First-principles data

compound, space group, system, theory, result
monoclinic VZrHfTe₆, Cm, "2D form, 2-layer", DFT-r2SCAN, computed band gap 0.00 eV
monoclinic Ge₃Si, Cm, "V(Ge)× center (site 9 of 9), 36-atom host supercell", DFT-PBEsol, mean outward relaxation of the nearest neighbours around the defect -0.275 Å; max. displacement of host atoms 0.502 Å